Computed values

Compound & Symmetry & Case & Functional & Remark & Hole effective mass (harmonic mean over directions) [m_0] \\
\hline
RbBr2F & P4/mmm & - & TPSS & - & 1.682 \\
triclinic potassium orthostannate & P1̄ & (001)-plane biaxial strain: -1.5%, cell clamped out of plane & PBEsol & doubtful & 3.760 \\
hexagonal Sr₃ReH₇ & P6₃/mmc & - & PBEsol & - & 2.219 \\
Sr2ZrTiO6 & P4mm & - & PBE & doubtful & 1.516 \\